CHGNet 0.3.0 (machine-learned potential) predicts that zinc-blende ZnS (F-43m) (+0.5% biaxial strain in the (001) plane) has a softest optical mode frequency at q = 0 (negative if unstable) of 228.7 cm^-1.